Simulation summary

We ran optB88-vdW on Ta2VTiC2 (space group P3m1) and found that its DOS within ~0.2 eV of EF is 0.628 states/eV per atom.